Calculated properties

compound; space group; case; theory; unit-cell edge length a [angstrom]; lattice constant c [angstrom]; doped-site bond distance d_avg, averaged over the 2 nearest neighbours [angstrom]; relative variation of the volume per atom [%]
quartz (SiO2); No. 154; substitutional nitrogen on the oxygen site (N_O), 5.56% N-doped; PBEsol; 4.961; 5.460; 1.707; 0.715